DFT results

Calculations on a C atom (in C11H10Co2O5; bonded to O and Co; one of 4 alike) of the adsorbed product of the step CCTBA → CO* + C11H10Co2O5* (CCTBA dissociates at its Co-C bond) on HfO2(-111) (monoclinic, clean surface) (adsorbed at a surface density of 0.76 × 10¹⁴ per cm²) with PBEsol ΔSCF on r2SCAN+rVV10 geometries (remark: its lab check passed, but had no case like this; the product may have lower forms; less sure, as electrons probably drifted into a level that the hole pulls down) yield a core-level C 1s binding energy (from the vacuum level of the adsorbate-free surface, calibrated to one measured line) of 292.60 eV.

Calculations on one impact of a neutral 50 eV Ar atom on single-silanol α-cristobalite SiO2(101) (4.9 nm⁻²) dosed with 2.5 nm⁻² HF (normal impact, in-plane distance from the aim point 1.30 Å for O (depth 1.1 Å) and 0.26 Å for Si (depth 2.1 Å), sample at 0 K, depths referenced to the topmost host atom, negative outward) with r2SCAN molecular dynamics (remark: one trajectory, not a mean) yield a kinetic energy of the projectile (at 0.8 fs) of 50.01 eV, a kinetic energy of the projectile (at 5 fs) of 49.95 eV, a kinetic energy of the projectile (at 9.2 fs) of 49.80 eV, a kinetic energy of the projectile (at 13.4 fs) of 49.53 eV, a kinetic energy of the projectile (at 17.6 fs) of 48.87 eV and a kinetic energy of the projectile (at 21.8 fs) of 45.36 eV.